DFT results

optB86b-vdW run on CsTiTa₄Ru₄Rh₂Sb₆ (space group P3̄m1, no. 164) finished: calculated density = 9.61 g/cm³, decomposition energy (negative if stable) = 41 meV atom⁻¹, total DOS at the Fermi energy = 0.16 per eV per atom
r2SCAN run on Ba₁₂Lu₂₃AuO₄₈ (space group P1, no. 1) finished: calculated density = 8.75 g/cm³, decomposition energy (negative if stable) = 63 meV atom⁻¹, cohesive energy per atom = 6.56 eV atom⁻¹